DFT results

[rev-vdW-DF2] CoH(PF₃)₄ adsorbed on H-precovered (8.1 nm⁻²) Si-terminated CoSi₂(111), 1.49 nm² cell (remark: the layer has a lower arrangement that the search missed): longest intra-adsorbate Co-P bond length = 2.08 Å, longest intra-adsorbate F-P bond length = 1.58 Å, Co–H bond length in the adsorbate = 1.51 Å